Simulation summary

hexagonal Ac3HfAs5 (P63/mcm)
functional: r²SCAN
formation energy: -1.4 eV per atom